Q: What does DFT (PBE) give for Ge3Si3N8 [#9] (biaxial ε∥ = +1%, (100) plane)?
A: The largest N–ligand distance in the first coordination shell is 1.892 Å and the relative change in the (100) interplanar spacing is -0.651 %.

Q: What does PBE+D3(BJ) give for GaB3N2P2 [Imm2]?
A: The largest N–ligand distance in the first coordination shell is 1.652 Å.

Q: What does DFT (r2SCAN) give for YSc4N5 [C2/m] (-2% biaxial strain in the (001) plane)?
A: The largest N–ligand distance in the first coordination shell is 2.385 Å and the relative change in the (001) interplanar spacing is 1.090 %.

Task: estimate the DFT (PBEsol) result for TaNbN2 [Imm2] (-2% biaxial strain in the (100) plane).
Answer: largest N–ligand distance in the first coordination shell 2.202 Å and relative change in the (100) interplanar spacing 1.294 %

Task: estimate the DFT (PBEsol) result for SiGe2N4 [#11] (under 12 GPa pressure).
Answer: largest N–ligand distance in the first coordination shell 1.826 Å and ΔV/V -5.157 %

Task: estimate the DFT (PBEsol) result for GaInN2 [#8] (-1% strain applied along the [010] axis).
Answer: largest N–ligand distance in the first coordination shell 2.174 Å and avg. transverse strain εT 0.269 %

Task: estimate the DFT (PBE) result for Mo3FeN4 [P2/m] (-1.5% uniaxial strain along [010]).
Answer: largest N–ligand distance in the first coordination shell 2.181 Å and avg. transverse strain εT 0.394 %

Q: What does DFT (PBEsol) give for CrNbN2 [#25] (-1.2% strain applied along the [001] axis)?
A: The largest N–ligand distance in the first coordination shell is 2.146 Å and the avg. transverse strain εT is 0.252 %.

Task: estimate the DFT (PBE) result for anosovite-type Ta3N5 (biaxial ε∥ = -1.6%, (001) plane).
Answer: largest N–ligand distance in the first coordination shell 2.251 Å and relative change in the (001) interplanar spacing 1.302 %

Q: What does DFT (LDA) give for GaIn5N6 [#8] (+0.8% strain applied along the [001] axis)?
A: The largest N–ligand distance in the first coordination shell is 2.167 Å and the avg. transverse strain εT is -0.264 %.

Q: What does DFT (PBEsol) give for AlIn5N6 [#8] (+0.75% strain applied along the [100] axis)?
A: The largest N–ligand distance in the first coordination shell is 2.220 Å and the avg. transverse strain εT is -0.229 %.

Task: estimate the DFT (PBEsol) result for ScBN2 [#8] (biaxial ε∥ = +0.8%, (100) plane).
Answer: largest N–ligand distance in the first coordination shell 2.321 Å and relative change in the (100) interplanar spacing -0.478 %

Task: estimate the DFT (PBEsol) result for Sb4N3F3 [#12] (under 3 GPa pressure).
Answer: largest N–ligand distance in the first coordination shell 2.986 Å and ΔV/V -5.274 %

Q: What does DFT (PBEsol) give for InScY2N4 [#10] (biaxial ε∥ = -1.6%, (001) plane)?
A: The largest N–ligand distance in the first coordination shell is 2.405 Å and the relative change in the (001) interplanar spacing is 0.857 %.

Q: What does PBE+D3(BJ) give for AlB3N3P [#25] (under 3 GPa pressure)?
A: The largest N–ligand distance in the first coordination shell is 1.560 Å and the ΔV/V is -7.065 %.

Task: estimate the DFT (PBE) result for Sn2GeSi3N8 [#6] (biaxial ε∥ = -1%, (010) plane).
Answer: largest N–ligand distance in the first coordination shell 2.065 Å and relative change in the (010) interplanar spacing 0.369 %

Task: estimate the DFT (PBE) result for sinoite (Si2N2O) (-1.2% strain applied along the [010] axis).
Answer: largest N–ligand distance in the first coordination shell 1.737 Å and avg. transverse strain εT 0.180 %

Task: estimate the DFT (PBEsol) result for GeSi2N4 [#6] (biaxial ε∥ = -2%, (100) plane).
Answer: largest N–ligand distance in the first coordination shell 1.825 Å and relative change in the (100) interplanar spacing 1.579 %

Q: What does DFT (r2SCAN) give for InAl3N4 [Cm] (+3% uniaxial strain along [010])?
A: The largest N–ligand distance in the first coordination shell is 2.129 Å and the avg. transverse strain εT is -0.778 %.

Q: What does DFT (r2SCAN) give for Zr3N2O3 [Cmc21] (-0.75% biaxial strain in the (001) plane)?
A: The largest N–ligand distance in the first coordination shell is 2.234 Å and the relative change in the (001) interplanar spacing is 0.582 %.

Task: estimate the DFT (r2SCAN) result for VTi4CN4 [#71] (biaxial ε∥ = +1.6%, (001) plane).
Answer: largest N–ligand distance in the first coordination shell 2.157 Å and relative change in the (001) interplanar spacing -0.914 %

Q: What does DFT (PBEsol) give for SnMg2GeN4 [#7] (biaxial ε∥ = +1%, (001) plane)?
A: The largest N–ligand distance in the first coordination shell is 2.122 Å and the relative change in the (001) interplanar spacing is -0.807 %.

Q: What does DFT (PBEsol) give for AlGaIn4N6 [#8] (+1% strain applied along the [001] axis)?
A: The largest N–ligand distance in the first coordination shell is 2.176 Å and the avg. transverse strain εT is -0.328 %.

Task: estimate the DFT (r2SCAN) result for Ca4HfN4 [P-1] (-2% biaxial strain in the (100) plane).
Answer: largest N–ligand distance in the first coordination shell 2.085 Å and relative change in the (100) interplanar spacing 1.815 %

Q: What does PBE+D3(BJ) give for GaB5N4P2 [#38] (under 1 GPa pressure)?
A: The largest N–ligand distance in the first coordination shell is 1.589 Å and the ΔV/V is -3.097 %.

Task: estimate the DFT (PBEsol) result for MoTiN2 [#25] (biaxial ε∥ = +2%, (100) plane).
Answer: largest N–ligand distance in the first coordination shell 2.173 Å and relative change in the (100) interplanar spacing -0.648 %

Q: What does DFT (PBEsol) give for Mo2WZrN4 [#10] (biaxial ε∥ = -1%, (010) plane)?
A: The largest N–ligand distance in the first coordination shell is 2.241 Å and the relative change in the (010) interplanar spacing is 0.861 %.

Task: estimate the DFT (r2SCAN) result for Ti3Zr2HfN6 [#12] (biaxial ε∥ = -1%, (001) plane).
Answer: largest N–ligand distance in the first coordination shell 2.239 Å and relative change in the (001) interplanar spacing 0.637 %

Task: estimate the DFT (PBEsol) result for NbTa2N3 [#44] (-1.5% strain applied along the [010] axis).
Answer: largest N–ligand distance in the first coordination shell 2.215 Å and avg. transverse strain εT 0.280 %

Task: estimate the DFT (PBEsol) result for Hf3TiN2 [Amm2] (+2.4% uniaxial strain along [001]).
Answer: largest N–ligand distance in the first coordination shell 2.259 Å and avg. transverse strain εT -0.454 %

Task: estimate the DFT (PBEsol) result for TiZrN2O [#8] (under 10 GPa pressure).
Answer: largest N–ligand distance in the first coordination shell 2.268 Å and ΔV/V -3.835 %

Q: What does DFT (PBEsol) give for Pb2ZrGeN4 [Cm] (-2% biaxial strain in the (100) plane)?
A: The largest N–ligand distance in the first coordination shell is 2.310 Å and the relative change in the (100) interplanar spacing is 1.943 %.